First-principles data

Q: What does r²SCAN on rescaled PBEsol geometries give for an unsupported (110) film with a thickness of 1.4 nm, made of cubic cobalt aluminide (CoAl) [#221] (7-layer slab) (remark: this method missed its lab check on elements' work functions)?
A: The Φ is 4.91 eV.

Q: What does rev-vdW-DF2 give for Mo(110) slab with a CH₃O adsorbate layer (supercell area of 1.12 nm²)?
A: The work function at an adsorbate density of 0.9 nm⁻² is 4.36 eV, the mean Bader charge per adsorbate at 0.9 per nm² is -0.62 e, the work function at an adsorbate density of 3.6 nm⁻² is 3.28 eV, the mean Bader charge per adsorbate at 3.6 per nm² is -0.66 e, the work function at an adsorbate density of 5.3 nm⁻² is 2.76 eV and the mean Bader charge per adsorbate at 5.3 per nm² is -0.67 e.

Task: estimate the rev-vdW-DF2 result for an adlayer of AlF on the Al termination of Al₃Ti(110) (supercell area of 1.4 nm²).
Answer: work function at an adsorbate density of 8.6 nm⁻² 4.56 eV and mean Bader charge per adsorbate at 8.6 per nm² -0.12 e

Task: estimate the rev-vdW-DF2 result for an adlayer of CH3O on Rh(211) (1.07 nm² cell).
Answer: work function at an adsorbate density of 7.5 nm⁻² 3.73 eV, mean Bader charge per adsorbate at 7.5 per nm² -0.42 e, work function at an adsorbate density of 8.4 nm⁻² 3.75 eV, mean Bader charge per adsorbate at 8.4 per nm² -0.42 e, work function at an adsorbate density of 9.4 nm⁻² 3.71 eV and mean Bader charge per adsorbate at 9.4 per nm² -0.42 e

Q: What does PBEsol on rescaled r²SCAN geometries give for an unsupported (100) film with a thickness of 0.75 nm, made of cubic ruthenium aluminide (RuAl) [#221] (5 atomic layers, Al-terminated on both sides, ordered Cl adlayer of 5.6 atoms/nm² on the top surface) (remark: this method missed its lab check on elements' work functions)?
A: The work function Φ averaged over both faces is 4.59 eV.

Q: What does r²SCAN+rVV10 give for a single Zn adatom on suspended graphene containing a triple vacancy (adsorbed state, 69-atom supercell of the sheet)?
A: The vacuum level on the atom's side minus Fermi level is 4.42 eV.

Task: estimate the rev-vdW-DF2 result for PtSi(011) (Si termination, axes b < a < c) with a CH₂CHCH₂ adlayer (supercell area of 1.58 nm²).
Answer: work function at an adsorbate density of 0.6 nm⁻² 4.69 eV, mean Bader charge per adsorbate at 0.6 per nm² -1.17 e, work function at an adsorbate density of 1.9 nm⁻² 4.10 eV, mean Bader charge per adsorbate at 1.9 per nm² -1.22 e, work function at an adsorbate density of 2.5 nm⁻² 3.85 eV and mean Bader charge per adsorbate at 2.5 per nm² -1.24 e

Q: What does r²SCAN+rVV10 give for one Pt adatom on unsupported graphene with one missing C atom, under 2% biaxial tension (adsorbed state, 71-atom supercell of the sheet)?
A: The vacuum level on the atom's side minus Fermi level is 4.17 eV.